Computed values

Within r²SCANh, of the electrons alone, at long wavelengths, NaAu<sub>3</sub>Ga<sub>4</sub>S<sub>8</sub> (P2) is found to have a birefringence of 0.251 and a refractive index of 2.398.